DFT results

1. TbIr3B2 in P6/mmm, carbon replacing boron (C_{B}), substituted fraction x = 1/12: DFT (r2SCAN) DOS near EF (about ±0.4 eV) 0.380 states/eV per atom, spin polarization near EF -20.84 %, total magnetization of the cell 35.95 μ_B, max. atomic spin moment ms 5.826 μ_B
2. CaCuSb in P63/mmc, neutral missing copper atom (v_{Cu}), 24-atom supercell: hybrid DFT (HSE06) DOS near EF (about ±0.4 eV) 0.133 states/eV per atom
3. CaMnIn4S8 in R3m: HSEsol (remark: not the ground state) DOS near EF (about ±0.4 eV) 0.017 states/eV per atom, max. atomic spin moment ms 4.517 μ_B
4. Hf4Ti2CN5 in P1: hybrid DFT (HSE06) DOS near EF (about ±0.4 eV) 0.263 states/eV per atom
5. IrCo9 in P-6m2, palladium replacing cobalt (Pd_{Co}) (site 1 of 5), 11.1% Pd doping: DFT (PBEsol) DOS near EF (about ±0.4 eV) 1.061 states/eV per atom, spin polarization near EF -34.18 %, total magnetization of the cell 13.28 μ_B, max. atomic spin moment ms 1.791 μ_B
6. HfNbV2C4 in R3m: MGGAC DOS near EF (about ±0.4 eV) 0.386 states/eV per atom
7. MgScRhPt in F-43m, neutral scandium-on-rhodium antisite (Sc_{Rh}), 32-atom supercell: r2SCAN+SOC DOS near EF (about ±0.4 eV) 0.364 states/eV per atom
8. FeSi-type PdAl, silver replacing palladium (Ag_{Pd}), substituted fraction x = 1/16: DFT-LDA DOS near EF (about ±0.4 eV) 0.223 states/eV per atom
9. Pt2Ge in P31m, cobalt replacing germanium (Co_{Ge}) (site 1 of 2), substituted fraction x = 1/9: DFT (r2SCAN) DOS near EF (about ±0.4 eV) 0.400 states/eV per atom, spin polarization near EF -22.93 %, total magnetization of the cell 3.247 μ_B, max. atomic spin moment ms 2.254 μ_B
10. Fe4Pt3Ni7 in P4/mmm, lithium replacing nickel (Li_{Ni}) (site 4 of 4), 7.14% Li doping: DFT (PBEsol) DOS near EF (about ±0.4 eV) 1.148 states/eV per atom, spin polarization near EF -44.31 %, total magnetization of the cell 31.81 μ_B, max. atomic spin moment ms 2.736 μ_B
11. PtZn3 in Pm-3m, copper replacing platinum (Cu_{Pt}), substituted fraction x = 1/8: optB88-vdW DOS near EF (about ±0.4 eV) 0.295 states/eV per atom
12. Ba4CaSn3O12 in Im-3m, neutral O vacancy (next to 2 Sn), 40-atom cell: hybrid DFT (HSE06) DOS near EF (about ±0.4 eV) 0.563 states/eV per atom
13. CeNiAs in P-6m2: hybrid DFT (HSE06) DOS near EF (about ±0.4 eV) 0.202 states/eV per atom, spin polarization near EF 26.83 %, max. atomic spin moment ms 0.977 μ_B
14. Hf3Ta4C7 in C2/m, neutral missing carbon atom (v_{C}) (site 1 of 4), 42-atom supercell: DFT (PBEsol) DOS near EF (about ±0.4 eV) 0.239 states/eV per atom
15. La5GeSe4 in I4/m, neutral La vacancy (next to 1 Ge and 5 Se), 30-atom cell: HISS DOS near EF (about ±0.4 eV) 0.314 states/eV per atom
16. LuCu6O8 in Fm-3m: SCAN DOS near EF (about ±0.4 eV) 0.428 states/eV per atom